Crystal	Space group	System	experiment	Method	Work function φ [eV]
CeCoSi	P4/nmm	(001)-oriented surface	-	PBE	2.20
Zr3Nb2Si3B	P63/mcm	(10-10)-oriented surface	-	r2SCAN	4.66
Pa2N2Te	P-3m1	(11-22)-oriented surface	-	r²SCAN+rVV10	2.87
RhB	P-6m2	(11-20)-oriented surface	-	r²SCAN+rVV10	4.93
SrLa2Rh3Si3	Pmmn	(001) surface	-	r²SCAN+rVV10	2.61
delta-TaN	Fm-3m	(100)-oriented surface	TaN (phase not stated): work function = 4.3 eV (film, approximate, gate metal)	r²SCAN+rVV10	2.95
CaLa3	Pm-3m	(110)-oriented surface	-	PBE	3.02
RhPb2	I4/mcm	(101) surface	-	PBE	3.95
Sr2Pd6Sb	C2/m	(100)-oriented surface	-	r2SCAN	3.48
ZrGa2	Cmmm	(100)-oriented surface	-	r2SCAN	3.91
KTa2AsS2	P63/mmc	(0001) surface	-	r²SCAN+rVV10	2.49
BaNiC2	Amm2	(100) surface, no spin	-	r2SCAN	1.95
TiNiSi-type LaPtSn	Pnma	(010)-oriented surface	-	r²SCAN+rVV10	3.69
TiAsTe	Immm	(011) surface	-	r²SCAN+rVV10	4.98
Ac3Mg3Ni2Zn	P-62m	(10-11)-oriented surface, spin-paired calculation	-	r2SCAN	3.00
Ca2YMg4Ge4	Immm	(011)-oriented surface	-	r2SCAN	2.23
CaNiAl4Si2	P-3m1	(0001)-oriented surface, spin-paired calculation	-	r2SCAN	2.26
Pt6P	P4/mmm	(001) surface	-	r2SCAN	5.52
HfHg	P4/mmm	(110)-oriented surface	-	r²SCAN+rVV10	4.17
AcZrTa5W3	P4/nmm	(001)-oriented surface	-	r2SCAN	3.03
La2NiI	P63/mmc	(0001)-oriented surface, spin-paired calculation	-	r²SCAN+rVV10	3.74
SrRh2B2	Fddd	(110)-oriented surface	-	r2SCAN	3.96
ZrSi2-type HfSi2	-	(001)-oriented surface	HfSi2 (Cmcm): work function = 4.51 eV (298 K)	PBE	4.28
Y2Fe	I4/mcm	(100)-oriented surface, spin-paired calculation	-	PBE	2.55
La2MgPd2	P4/mbm	(100)-oriented surface	-	r2SCAN	3.22
La2ON	I41/amd	(101)-oriented surface	-	r2SCAN	2.32
LaPt4In	F-43m	(100)-oriented surface	-	PBE	3.30
Ca2Pt3Ga	R-3m	(0001)-oriented surface	-	r2SCAN	2.78
Zr2Si2AsTe	P4/nmm	(001)-oriented surface	-	r2SCAN	4.92
SrPt2Ge2	I4/mmm	(103)-oriented surface	-	PBE	3.68
LaLuMg2	Fm-3m	(110)-oriented surface	-	r2SCAN	3.57
Zr2Ir6Pt7Al5	P4/mmm	(113)-oriented surface	-	r2SCAN	4.63